DFT results

r2SCAN predicts that Na2FeRuSe6 (space group R-3) (remark: doubtful: it includes the strain energy of another functional's geometry) has a formation energy of -0.31 eV per atom.